Computed values

According to r²SCAN+D3(BJ), tetragonal Ag₃I₄Li in I-42m ((001) in-plane biaxial strain of +2%) has a theoretical band gap of 2.38 eV.

According to DFT-HSE06, rhombohedral CdSe₂Te₃Zn₄ in R3m ([1-100] axis strained uniaxially by -1%) has a lattice constant a of 4.245 Å, a lattice constant c of 52.79 Å, a density of 5.492 g/cm³, a mean distance to the nearest neighbour of 2.572 Å, a shortest distance from Te to its first shell of neighbours of 2.631 Å and a longest distance from Te to its first shell of neighbours of 2.804 Å.

At the DFT-PBEsol level, tetragonal Mo₂PtTa in P4₂/mmc shows a density of states within about 0.2 eV of the Fermi level of 1.095 states/eV per atom, a shear modulus (Hill average) of 97.17 GPa, a Young's modulus (Hill average) of 260.5 GPa, an elastic constant C11 of 519.0 GPa, an elastic constant C12 of 162.1 GPa and an elastic constant C13 of 151.8 GPa.

According to WC, tetragonal HfSnZr in P4/nmm has a density of states within about 0.2 eV of the Fermi level of 0.751 states/eV per atom.

At the rigid-ion Morse (force field) level, cubic Mg₆O₈Zr in Fm-3m shows a lowest optical phonon at the zone centre (negative if imaginary) of 118.0 cm⁻¹.

According to r²SCAN+rVV10, Mg4IrCuIn2 in P-6m2 has a volume of 19.1 Å³/atom.

According to MACE-MPA-0 (machine-learned potential), trigonal HgMg₂O₆Zn₃ in P3m1 has a lowest optical phonon at the zone centre (negative if imaginary) of 21.41 cm⁻¹.

According to DFT-r2SCAN, monoclinic Sc₂Te₃ (scandium(III) telluride) in C2/c has a mean distance from Te to its 4 nearest neighbours of 2.922 Å.

According to DFT-HSE06, Mg3BN3 in P63/mmc (+0.8% biaxial strain in the (10-10) plane) has a theoretical smallest direct gap of 2.591 eV, an energy relative to the unstrained cell of 0.969 meV/atom and a mean in-plane stress, positive in tension of 1.562 GPa.

According to DFT-r2SCAN, cubic Ba₂O₆SrW in Fm-3m has a lowest optical phonon at the zone centre (negative if imaginary) of -137.1 cm⁻¹, a mean electronic relative permittivity of 4.095, a long-wavelength refractive index (mean over directions) of 2.023 and a birefringence (extraordinary less ordinary index) of 0.000.

According to vdW-DF2, TiZrPtSe6 in P312 (remark: without LO-TO splitting) has a highest zone-center phonon of 217 cm-1.

According to vdW-DF-C09, monoclinic CF₂GeLa₂N₄ in C2/m has a hole mass (harmonic mean over directions) of 0.848 m_e.